First-principles data

Cs4Th2(P2S6)3 in P-1, no. 2 | r2SCAN + spin-orbit coupling | spin splitting of the valence band 0.00 meV | spin-splitting coefficient αVB 0.00 eV Å | magnitude of the conduction-band spin splitting 0.00 meV | k-linear conduction-band spin-splitting coefficient 0.00 eV Å
Rb2Ag2BaCl6 in C2/m, no. 12 | r2SCAN + spin-orbit coupling | spin splitting of the valence band 0.00 meV | spin-splitting coefficient αVB 0.00 eV Å | magnitude of the conduction-band spin splitting 0.00 meV | k-linear conduction-band spin-splitting coefficient 0.00 eV Å
LiScMo2O8 in P-3m1 | r2SCAN + spin-orbit coupling | spin splitting of the valence band 0.00 meV | spin-splitting coefficient αVB 0.00 eV Å | magnitude of the conduction-band spin splitting 0.00 meV | k-linear conduction-band spin-splitting coefficient 0.00 eV Å
monoclinic GeO2 in P21/c | r2SCAN + spin-orbit coupling | spin splitting of the valence band 0.00 meV | spin-splitting coefficient αVB 0.00 eV Å | magnitude of the conduction-band spin splitting 0.00 meV | k-linear conduction-band spin-splitting coefficient 0.00 eV Å
FrCl3 in Pnma, no. 62 | r2SCAN + spin-orbit coupling | spin splitting of the valence band 0.00 meV | spin-splitting coefficient αVB 0.00 eV Å | magnitude of the conduction-band spin splitting 0.00 meV | k-linear conduction-band spin-splitting coefficient 0.00 eV Å
PdSnS in Pca21 | r2SCAN + spin-orbit coupling | spin splitting of the valence band 51 meV | magnitude of the conduction-band spin splitting 18 meV
Ba6Sn7S20 in C2/c, no. 15 | r2SCAN + spin-orbit coupling | spin splitting of the valence band 0.00 meV | spin-splitting coefficient αVB 0.00 eV Å | magnitude of the conduction-band spin splitting 0.00 meV | k-linear conduction-band spin-splitting coefficient 0.00 eV Å
TlH3F4 in R-3c | r2SCAN + spin-orbit coupling | spin splitting of the valence band 0.00 meV | spin-splitting coefficient αVB 0.00 eV Å | magnitude of the conduction-band spin splitting 0.00 meV | k-linear conduction-band spin-splitting coefficient 0.00 eV Å
Sr2LaGaSe5 in Cmc2_1, no. 36 | r2SCAN + spin-orbit coupling | spin splitting of the valence band 0.00 meV | spin-splitting coefficient αVB 0.14 eV Å | magnitude of the conduction-band spin splitting 0.00 meV | k-linear conduction-band spin-splitting coefficient 0.16 eV Å
Ca2GaSbSe5 in Cmc21 | r2SCAN + spin-orbit coupling | spin splitting of the valence band 7 meV | magnitude of the conduction-band spin splitting 0.00 meV | k-linear conduction-band spin-splitting coefficient 0.23 eV Å
C14H12O8S in P-1, no. 2 | r2SCAN + spin-orbit coupling | spin splitting of the valence band 0.00 meV | spin-splitting coefficient αVB 0.00 eV Å | magnitude of the conduction-band spin splitting 0.00 meV | k-linear conduction-band spin-splitting coefficient 0.00 eV Å
Li2Ge3Br8 in C2/m, no. 12 | r2SCAN + spin-orbit coupling | spin splitting of the valence band 0.00 meV | spin-splitting coefficient αVB 0.00 eV Å | magnitude of the conduction-band spin splitting 0.00 meV | k-linear conduction-band spin-splitting coefficient 0.00 eV Å
Ba2HfTiO6 in Fm-3m, no. 225 | r2SCAN + spin-orbit coupling | spin splitting of the valence band 0.00 meV | spin-splitting coefficient αVB 0.00 eV Å | split-off gap in the conduction band 0.079 eV | magnitude of the conduction-band spin splitting 0.00 meV | k-linear conduction-band spin-splitting coefficient 0.00 eV Å
NH4In(HPO3)2 in P6_3mc, no. 186 | r2SCAN + spin-orbit coupling | spin splitting of the valence band 0.00 meV | magnitude of the conduction-band spin splitting 0.00 meV
Rb2Ga2P2S9 in Pmn2_1, no. 31 | r2SCAN + spin-orbit coupling | spin splitting of the valence band 6 meV | magnitude of the conduction-band spin splitting 1 meV
MgCd2WO6 in P2_1/c, no. 14 | r2SCAN + spin-orbit coupling | spin splitting of the valence band 0.00 meV | spin-splitting coefficient αVB 0.00 eV Å | magnitude of the conduction-band spin splitting 0.00 meV | k-linear conduction-band spin-splitting coefficient 0.00 eV Å
K3CeAc3O8 in R-3m, no. 166 | r2SCAN + spin-orbit coupling | spin splitting of the valence band 0.00 meV | spin-splitting coefficient αVB 0.00 eV Å | magnitude of the conduction-band spin splitting 0.00 meV | k-linear conduction-band spin-splitting coefficient 0.00 eV Å
Ag3AsS4 in Pmn2_1, no. 31 | r2SCAN + spin-orbit coupling | spin splitting of the valence band 8 meV | spin-splitting coefficient αVB 0.18 eV Å | magnitude of the conduction-band spin splitting 0.00 meV
KNaGe2Cl6 in C2/c, no. 15 | r2SCAN + spin-orbit coupling | spin splitting of the valence band 0.00 meV | spin-splitting coefficient αVB 0.00 eV Å | magnitude of the conduction-band spin splitting 0.00 meV | k-linear conduction-band spin-splitting coefficient 0.00 eV Å
MgCr2O7 in P21 | r2SCAN + spin-orbit coupling | spin splitting of the valence band 0.00 meV | magnitude of the conduction-band spin splitting 0.00 meV
TlCdScF6 in Imma, no. 74 | r2SCAN + spin-orbit coupling | spin splitting of the valence band 0.00 meV | spin-splitting coefficient αVB 0.00 eV Å | magnitude of the conduction-band spin splitting 0.00 meV | k-linear conduction-band spin-splitting coefficient 0.00 eV Å
CH4BaN6O4 in P-1, no. 2 | r2SCAN + spin-orbit coupling | spin splitting of the valence band 0.00 meV | spin-splitting coefficient αVB 0.00 eV Å | magnitude of the conduction-band spin splitting 0.00 meV | k-linear conduction-band spin-splitting coefficient 0.00 eV Å
BiInBr6 in C2, no. 5 | r2SCAN + spin-orbit coupling | spin splitting of the valence band 58 meV | magnitude of the conduction-band spin splitting 360 meV
CdSbO2I in P2_1/m, no. 11 | r2SCAN + spin-orbit coupling | spin splitting of the valence band 0.00 meV | spin-splitting coefficient αVB 0.00 eV Å | magnitude of the conduction-band spin splitting 0.00 meV | k-linear conduction-band spin-splitting coefficient 0.00 eV Å